[PBE] ordered Cd₀.₅Zn₀.₅Te in I-42d, no. 122: computed smallest valence-to-conduction band gap at the same k-point = 0.781 eV